- Hf$_2$TiGeO$_8$ (space group No. 47), neutral vacant Hf site (Va$_{Hf}$) (site 1 of 2), 36-atom cell, from the pure elements: mBEEF (remark: doubtful: it includes the strain energy of another functional's geometry) defect formation energy 16.55 eV